Calculated properties

## amorphous Si40C44H60 (SiC:H, [H] = 42 at.%), reaction Si-CH3 + NH3 → Si-NH2 + CH4 of one molecule with one Si-CH3 bond, at one 1.86 Å bond picked for a low product, with the attacked Si bonded to 4 C, and the leaving C to 3 H and 1 Si at angles of 107°, 113° and 114° to the bond, with the molecule beside it, before it reacts
r2SCAN+rVV10 results
remark: the glass is a bond-switching model
distance between the attacked Si and the leaving C: 1.84 Å
interatomic distance from the attacked Si center to the N of the reacting molecule: 4.26 Å
separation between the incoming molecule's N and the transferred H: 1.02 Å
distance between the leaving C and the transferred H: 2.60 Å

## a-SiO2 slab with 4.1 surface OH per nm², reaction [C2H2N3]* + Ru(EtCp)2 → EtCp* + [C2H2N3]Ru(EtCp) (Ru(EtCp)2 = bis(ethylcyclopentadienyl)ruthenium) at a full inhibitor layer of 1,2,4-triazole (bound by triazole + OH* → C2H2N3* + H2O; 3.4 per nm²), in-plane cell area 1.45 nm², pressure of the gas 10 Pa
transition-state theory on HSE06-D3(BJ)//r2SCAN+rVV10 results
remark: not checked against measurements; a higher saddle may lie on the way; from a constrained structure, not a true saddle; one patch of a glass that a learned potential made; the by-product is still bonded; the slab has a lower form; with estimated vibrations
lg(r_net / s⁻¹) per site, competing pathways excluded, T = 150 °C: -35.1
lg(r_net / s⁻¹) per site, competing pathways excluded, T = 250 °C: -29.0
lg(r_net / s⁻¹) per site, competing pathways excluded, T = 350 °C: -24.9

## otherwise H-covered Ge(110), band of the symmetric Si-H stretch of SiH3 bonded to Ge (one mode per cell) at the reacting site before the step SiH3* → SiH* + H2(g) (at two bonded surface atoms (Ge-SiH3 and Ge-H)), 1.4 nm² cell
r2SCAN+rVV10 results
remark: not checked against measurements; this method's intensities are noisy on Si and Ge, and weak ones by twofold or more
surface-normal component of the infrared intensity per cell: 32 km/mol

## an isolated pair of neutral Mg and Cs atoms, lowest electronic state found, relative to the separate atoms
scalar-relativistic ωB97M-V results
remark: not checked against measurements
interaction energy at a separation of 0.5 Å: 1243.5 eV
interaction energy at a separation of 0.6 Å: 742.2 eV
interaction energy at a separation of 0.7 Å: 458.6 eV
interaction energy at a separation of 0.8 Å: 286.6 eV
interaction energy at a separation of 0.9 Å: 185.6 eV
interaction energy at a separation of 1 Å: 125.9 eV

## a-InGaZnO (In:Ga:Zn = 1:1:2), Ga atom (bonded to 4 O; 2.83 Å from the defect) at interstitial H (charge +1; as a hydroxyl; nearest metals Ga at 2.4 Å, Zn at 2.6 Å, Zn at 2.8 Å, Ga at 2.8 Å and In at 3.0 Å)
HSE06 on r2SCAN geometries results
remark: such values missed their lab check; a learned potential made the glass; the sign means little, as η is near 1
⁷¹Ga quadrupolar coupling constant C_Q: 13.3 MHz

## bare Cu(111), reaction Ru(EtCp)2 → C14H17Ru* + H* (by C-H scission; Ru(EtCp)2 = bis(ethylcyclopentadienyl)ruthenium) at a full inhibitor layer of iodoethane (bound by EtI → C2H5* + I*; 2.7 per nm²), 1.48 nm² cell, gas at 10 Pa
transition-state theory on optB88-vdW//r2SCAN+rVV10 results
remark: not checked against measurements; assumes that the H is carried off; with estimated vibrations
lg(r_net / s⁻¹) per site, competing pathways excluded, T = 150 °C: -12.0
lg(r_net / s⁻¹) per site, competing pathways excluded, T = 250 °C: -9.8
lg(r_net / s⁻¹) per site, competing pathways excluded, T = 350 °C: -8.3

## CsCl-type AuSc, structure optimized with r2SCAN
HSE06 results
remark: the lattice has imaginary phonons at 295 K in one or more functionals
ballistic-limit conductance per cross-sectional area, current crossing the (001) plane: 0.693 ×10¹⁵ S/m²
ballistic-limit conductance per cross-sectional area, current crossing the (110) plane: 0.814 ×10¹⁵ S/m²
ballistic-limit conductance per cross-sectional area, current crossing the (111) plane: 0.889 ×10¹⁵ S/m²

## gas-phase silylation Ni(CH2CHCH2)Cp + SiH4 → Ni(SiH3)Cp + CH3CHCH2
ωB97X-D3(BJ) results
R_Ni–C (reacting bond in reactant 1): 1.94 Å
MBO(Ni–C) for the reacting bond in the first reactant: 1.96
Hirshfeld charge of Ni in the first reactant: 0.10 e
reacting H-Si bond distance in reactant 2: 1.48 Å
H–Si Mayer bond order in the second reactant (reacting bond): 0.96

## AlAs (aluminum arsenide), Co substitutional on Al, Δμi = 0 for all elements, relative to the elemental phases
r2SCAN with HSE06 band edges results
remark: not checked against measurements
formation energy (EF = Eg/2): 1.97 eV
most stable charge state with the Fermi level at midgap: -1 e

## a free-standing (112) film of 8 cation layers cut from tetragonal (P42/nmc) ZrO2, indexed on a 3.6 × 3.6 × 5.2 Å cell, bare
HSE06 on r2SCAN+rVV10 geometries results
remark: not checked against measurements; it may have no barrier to the lower form; only metastable
surface energy (mean of both faces): 1.60 J/m2
total energy relative to the bulk m-phase (P21/c): 557.7 meV per cation
absolute vacuum-level difference between the two surfaces: 0.03 eV

## bare Mo(110), N atom (in C2H6N; bonded to 2 C, and to 2 Mo of the surface) of reacted Ta(NMe2)5 (split into C8H24N4Ta (on Mo) and C2H6N (on Mo)), coverage 0.89 per nm²
r2SCAN ΔSCF on r2SCAN+rVV10 geometries results
remark: not checked against measurements; other products may be lower
N 1s binding energy shift relative to the average over inequivalent N atoms bonded to 2 C and Ta in gas-phase Ta(NMe2)5, with the work function of the adsorbate-free surface added: 0.25 eV
initial-state part of the N 1s shift (relative to N bonded to 2 C and Ta in gaseous Ta(NMe2)5, the mean over its unlike such atoms, after adding the adsorbate-free surface's work function): 2.39 eV
final-state (screening) part of the N 1s shift (relative to N bonded to 2 C and Ta in gaseous Ta(NMe2)5, the mean over its unlike such atoms, after adding the adsorbate-free surface's work function): -2.14 eV

## amorphous ternary oxide containing indium and zinc in a mole ratio of 2 to 1, In atom (neighbours O at 2.12, 2.18, 2.23, 2.28 and 2.30 Å; H at 1.91 Å; nearest metal In at 3.15 Å; 1.91 Å from the defect) at interstitial H (charge -1; as H on metal; nearest metals In at 1.9 Å, In at 1.9 Å, In at 3.0 Å, In at 3.1 Å and In at 3.4 Å)
r2SCAN results
remark: not checked against measurements; a learned potential made the glass; the structure isn't a minimum in HSE06; usually not the lowest form at this charge; without the cell's charged background, about 0.2 eV higher per unit of positive charge; with the core hole its sign may differ
initial-state In 1s core-level shift (CLS) from the mean In binding energy in the defect-free film: 0.07 eV
initial-state In 1s core-level binding energy shift relative to the same atom in the defect-free structure: -0.21 eV

## gaseous MoCl3(PMe3), name: trichloro(trimethylphosphine)molybdenum
binary-encounter-Bethe (BEB) theory on Hartree-Fock orbitals with an ωB97M-V threshold results
remark: not checked against measurements; Hartree-Fock's electronic state may differ from DFT's; a ground state's spin is unsure
total electron impact ionisation cross-section at 50 eV: 24.1 Å²
total electron impact ionisation cross-section at 70 eV: 25.4 Å²
total electron impact ionisation cross-section at 100 eV: 24.5 Å²
total electron impact ionisation cross-section at 200 eV: 19.2 Å²
total electron impact ionisation cross-section at 500 eV: 11.1 Å²
total electron impact ionisation cross-section at 1000 eV: 6.71 Å²

## gaseous PO(OH)⁺, doublet, cation of: hydroxooxophosphorus
ωB97X-D3(BJ) results
stockholder (Hirshfeld) charge on P: 0.87 e
net Hirshfeld charge on the single-atom oxygen ligand of the central phosphorus: -0.09 e
Hirshfeld charge of the hydroxo ligand: 0.22 e
net Hirshfeld spin population at the P site: 0.49
unpaired spin population on the terminal O of the central P from Hirshfeld analysis: 0.35
sum of Hirshfeld spin populations on O and H of the hydroxo ligand: 0.16

## HfZrO4 (space group Pc), Sb on Hf's site, polar orthorhombic phase, Hf and Zr in alternate (001) planes, charge +1
r2SCAN results
remark: such values missed their lab check
O 1s initial-state CLS (binding-energy scale, perfect-crystal reference) of one atom at a distance of 3.5 Å from the defect centre: 0.14 eV
O 1s initial-state CLS (binding-energy scale, perfect-crystal reference) of one atom at a distance of 4.5 Å from the defect centre: 0.22 eV

## NH2 adsorbed on Rh(211), supercell area of 1.07 nm²
r2SCAN+rVV10//rev-vdW-DF2 results
remark: lies above a mixture of thinner and denser layers in rev-vdW-DF2; the slab's lower magnetic state isn't used
mean reaction energy per adsorbate for forming the adlayer from NH3(g) and H2(g), at 16.9 nm⁻²: 0.33 eV

## H:Si0.5Ge0.5(100)-(2×1) with both atoms of every dimer singly H-terminated, O atom (in C3H7O2; bonded to C, and to Si of the surface) of reacted EtCOOH (turned into C3H7O2 (with H from the slab, on Si)), 0.82 nm⁻² coverage
r2SCAN+rVV10 results
remark: one random arrangement of the alloy; other products may be lower
bonded O–C distance: 1.42 Å
adsorbate–substrate bond distance d(O–Si): 1.66 Å
perpendicular height above the outermost heavy atom of the adsorbate-free substrate: 1.5 Å

## single Mo adatom on Ru(0001) with Ge in a quarter of its top layer
r2SCAN+rVV10 results
remark: this method missed its lab check on metal adatoms; the slab's magnetism may be an artefact; the added element's arrangement is assumed
adsorption energy referenced to the isolated gas-phase atom (negative if bound): -4.248 eV

## a-HfO2 slab with 6.7 surface OH per nm², tetrakis(tert-butoxo)hafnium adsorbed, surface cell area 2.39 nm²
rev-vdW-DF2//r2SCAN+rVV10 results
remark: not checked against measurements; one patch of a glass that a learned potential made
molecular E_ads, negative for exothermic adsorption: -1.85 eV

## gaseous SiI3CH2CHCH2, 10 Pa partial pressure, N2 buffer gas at 100 Pa
unimolecular rate theory on PBE0-D3(BJ) results
remark: the same calculation in ωB97M-V missed its lab check on main-group rates; faster routes may be missing
log10 of the upper-bound overall first-order rate of one-step unimolecular decomposition in s⁻¹ at 100 °C: -18.7
log10 of the upper-bound overall first-order rate of one-step unimolecular decomposition in s⁻¹ at 200 °C: -10.7
log10 of the upper-bound overall first-order rate of one-step unimolecular decomposition in s⁻¹ at 300 °C: -5.4
log10 of the upper-bound overall first-order rate of one-step unimolecular decomposition in s⁻¹ at 400 °C: -1.8
temperature giving an upper bound of 0.01 s⁻¹ on the total first-order rate constant for one-step unimolecular decomposition: 395 °C

## amorphous InGaZnO4 of low density (4.75 g/cm³), O atom (bonded to 2 In, 1 Ga and 1 Zn; 3.51 Å from the defect) at an O vacancy (charge 0; the missing O was bonded to 2 In and 1 Ga; nearest metals Ga at 1.9 Å, In at 1.9 Å, In at 2.4 Å, Zn at 3.3 Å and Zn at 3.4 Å)
r2SCAN results
remark: not checked against measurements; a learned potential made the glass; the structure isn't a minimum in HSE06; with the core hole its sign may differ
initial-state O 1s core-level shift (CLS) from the mean O binding energy in the defect-free film: 0.56 eV
initial-state O 1s core-level binding energy shift relative to the same atom in the defect-free structure: 0.42 eV

## antipolar Pbca phase of Hf0.5Zr0.5O2 with Dy substituted on 12.5% of the cation sites and 3.12% of the O sites vacant for charge compensation, no applied stress, one SQS realization with cell contents Hf14Zr14Dy4O62
LDA results
remark: not checked against measurements
energy relative to the polar orthorhombic Pca2_1 phase: 0.1 meV per formula unit

## anatase cell of 16 TiO2 units in which lead replaces 1 of the titanium atoms and 1 oxygen atom is missing, most stable of the arrangements considered, mechanically free, symmetry Pm
PBEsol results
remark: not checked against measurements
ω_min of the optical phonons at Γ (47-atom cell, nonanalytic term excluded): 20 cm^-1
maximum zone-center optical frequency ω_max for the 47-atom cell excluding LO-TO splitting: 829 cm^-1

## amorphous Si2N2O with 1.7 NH2, 3.4 OH and 3.4 NH per nm², etch step (*O)SiF3 + HF(g) → *OH + SiF4(g) (HF breaking the last Si-O back bond; once the site has reacted with 2 HF; the site also has a dative bond to *NH2), at the Si that starts bonded to F at 1.64, F at 1.64, F at 1.67, N at 1.75 and O at 1.77 Å, whose 1.77 Å bond breaks, 1.18 nm² cell
RPBE//r2SCAN+rVV10 results
remark: not checked against measurements; its edge-sharing tetrahedra may be unusually reactive; one patch of a glass that a learned potential made; one site of one small amorphous model; other bonds change too; the reference surface relaxed to a lower form; the surface is metastable, as it has a lower form
ΣE(isolated products) − ΣE(isolated reactants): -1.26 eV
energy change on forming the adsorbed products from the separated reactants: -0.94 eV
desorption energy E_des of the volatile product: -0.33 eV